First-principles data

Formula, Symmetry, Theory, Result
Ag15In4Al, P4/mmm, r2SCAN meta-GGA, ε_2 at 0.5 eV excluding the intraband (Drude) term 24; ε_2 at 0.75 eV excluding the intraband (Drude) term 31; ε_2 at 1 eV excluding the intraband (Drude) term 16; ε_2 at 1.25 eV excluding the intraband (Drude) term 14; ε_2 at 1.5 eV excluding the intraband (Drude) term 17; ε_2 at 2 eV excluding the intraband (Drude) term 7.0
Ga3Al11, Immm, r2SCAN meta-GGA, ε_2 at 0.5 eV excluding the intraband (Drude) term 255; ε_2 at 0.75 eV excluding the intraband (Drude) term 161; ε_2 at 1 eV excluding the intraband (Drude) term 111; ε_2 at 1.25 eV excluding the intraband (Drude) term 74; ε_2 at 1.5 eV excluding the intraband (Drude) term 46; ε_2 at 2 eV excluding the intraband (Drude) term 31
Ag5Au6Al, Cmmm, r2SCAN meta-GGA, ε_2 at 3 eV excluding the intraband (Drude) term 6.8; ε_2 at 5 eV excluding the intraband (Drude) term 4.4
LaSc5Sb6, C2/m, r2SCAN+rVV10, ε_2 at 0.5 eV excluding the intraband (Drude) term 3.5; ε_2 at 0.75 eV excluding the intraband (Drude) term 3.5; ε_2 at 1 eV excluding the intraband (Drude) term 16; ε_2 at 1.25 eV excluding the intraband (Drude) term 17; ε_2 at 1.5 eV excluding the intraband (Drude) term 16; ε_2 at 2 eV excluding the intraband (Drude) term 15
AgZn, Cmcm, r2SCAN meta-GGA, ε_2 at 3 eV excluding the intraband (Drude) term 11; ε_2 at 5 eV excluding the intraband (Drude) term 3.2
TaW2, Fmmm, r2SCAN meta-GGA, ε_2 at 0.5 eV excluding the intraband (Drude) term 51; ε_2 at 0.75 eV excluding the intraband (Drude) term 38; ε_2 at 1 eV excluding the intraband (Drude) term 28; ε_2 at 1.25 eV excluding the intraband (Drude) term 28; ε_2 at 1.5 eV excluding the intraband (Drude) term 28; ε_2 at 2 eV excluding the intraband (Drude) term 22
marcasite CrSb2, -, r2SCAN meta-GGA, ε_2 at 3 eV excluding the intraband (Drude) term 21; ε_2 at 5 eV excluding the intraband (Drude) term 9.9
Mn2Co2NiPtAl2, P-4m2, r2SCAN meta-GGA, ε_2 at 0.5 eV excluding the intraband (Drude) term 19; ε_2 at 0.75 eV excluding the intraband (Drude) term 9.8; ε_2 at 1 eV excluding the intraband (Drude) term 7.1; ε_2 at 1.25 eV excluding the intraband (Drude) term 7.4; ε_2 at 1.5 eV excluding the intraband (Drude) term 8.7; ε_2 at 2 eV excluding the intraband (Drude) term 18